{"formula": "rock salt MgO", "case": "Mg-site vanadium, charge +3, atom: Mg with 6 O at 2.04 to 2.16 Å, 3.0 Å from the defect", "xc": "r2SCAN ΔSCF", "remark": "such values missed their lab check, which had only other elements; the frozen core may make Mg's shifts 10 to 20% too large", "Mg 2p core-level binding energy shift from the defect-free crystal [eV]": 1.21, "Mg 2p BE shift due to initial-state effects, relative to the perfect lattice [eV]": 1.26, "final-state contribution to the Mg 2p core-level shift relative to the perfect crystal [eV]": -0.05}
{"formula": "monoclinic HfO2", "sg": "P21/c", "case": "Mg-Cu pair (Mg_Hf–Cu_i), charge -3, atom: Mg with 7 O at 2.08 to 2.55 Å and 1 Cu at 2.53 Å, part of the defect", "xc": "r2SCAN ΔSCF", "remark": "such values missed their lab check, which had only other elements; the frozen core may make Mg's shifts 10 to 20% too large", "Mg 2p core-level binding energy shift relative to substitutional Mg on the Hf site in charge state -2 [eV]": -0.01, "initial-state Mg 2p binding-energy shift with respect to the Mg_Hf defect with charge -2 [eV]": 0.12, "core-hole screening contribution to the Mg 2p binding-energy shift with respect to substitutional Mg_Hf with charge -2 [eV]": -0.13}
{"formula": "h-BN", "sg": "P63/mmc", "case": "C-Mg pair (C_B–Mg_B), at the measured lattice, charge 0, atom: Mg with 4 N at 1.88 to 2.20 Å, part of the defect", "xc": "HSE06 ΔSCF on r2SCAN geometries", "remark": "such values missed their lab check, which had only other elements; the frozen core may make Mg's shifts 10 to 20% too large", "Mg 2p core-level binding energy shift relative to substitutional Mg on the B site in charge state -1 [eV]": 1.35}
{"formula": "zinc-blende GaP", "sg": "F-43m", "case": "Mg on Ga's site next to N on P's site, charge -1, atom: Mg with 1 N at 2.11 Å and 3 P at 2.52 Å, part of the defect", "xc": "r2SCAN ΔSCF", "remark": "such values missed their lab check, which had only other elements; one k-point can split like atoms by about 0.3 eV; the frozen core may make Mg's shifts 10 to 20% too large", "Mg 2p core-level binding energy shift relative to substitutional Mg on the Ga site in charge state -1 [eV]": 0.56, "initial-state Mg 2p binding-energy shift with respect to the Mg_Ga defect with charge -1 [eV]": 0.40, "core-hole screening contribution to the Mg 2p binding-energy shift with respect to substitutional Mg_Ga with charge -1 [eV]": 0.16}
{"formula": "cubic Sc2O3", "sg": "Ia-3", "case": "Mg on Sc's site next to N on O's site, charge 0, on the Sc site with 6 O at 2.08 to 2.16 Å, atom: Mg with 5 O at 1.97 to 2.14 Å, part of the defect", "xc": "HSE06 ΔSCF on r2SCAN geometries", "remark": "such values missed their lab check, which had only other elements; the frozen core may make Mg's shifts 10 to 20% too large", "Mg 2p core-level binding energy shift relative to substitutional Mg on the Sc site in charge state -1 [eV]": 0.23}
{"formula": "zinc-blende GaAs", "sg": "F-43m", "case": "Mg on Ga's site next to Si on Ga's site, charge 0, atom: Mg with 4 As at 2.53 to 2.57 Å, part of the defect", "xc": "r2SCAN ΔSCF", "remark": "such values missed their lab check, which had only other elements; one k-point can split like atoms by about 0.3 eV; the frozen core may make Mg's shifts 10 to 20% too large", "Mg 2p core-level binding energy shift relative to substitutional Mg on the Ga site in charge state -1 [eV]": 0.31, "initial-state Mg 2p binding-energy shift with respect to the Mg_Ga defect with charge -1 [eV]": 0.30, "core-hole screening contribution to the Mg 2p binding-energy shift with respect to substitutional Mg_Ga with charge -1 [eV]": 0.01}
{"formula": "hexagonal GaN", "case": "Al-Mg pair (Al_Ga–Mg_Ga), charge -1, atom: Mg with 4 N at 2.03 to 2.04 Å, part of the defect", "xc": "r2SCAN ΔSCF", "remark": "such values missed their lab check, which had only other elements; the frozen core may make Mg's shifts 10 to 20% too large", "Mg 2p core-level binding energy shift relative to substitutional Mg on the Ga site in charge state -1 [eV]": 0.05, "initial-state Mg 2p binding-energy shift with respect to the Mg_Ga defect with charge -1 [eV]": 0.04, "core-hole screening contribution to the Mg 2p binding-energy shift with respect to substitutional Mg_Ga with charge -1 [eV]": 0.01}
{"formula": "cubic In2O3", "case": "Ge-Mg pair (Ge_In–Mg_In), charge 0, on the In site with 6 O at 2.18 Å and the In site with 6 O at 2.13 to 2.23 Å, atom: Mg with 6 O at 2.06 to 2.38 Å, part of the defect", "xc": "PBEsol ΔSCF on r2SCAN geometries", "remark": "such values missed their lab check, which had only other elements; the frozen core may make Mg's shifts 10 to 20% too large", "Mg 2p core-level binding energy shift relative to substitutional Mg on the In site in charge state -1 [eV]": 0.52}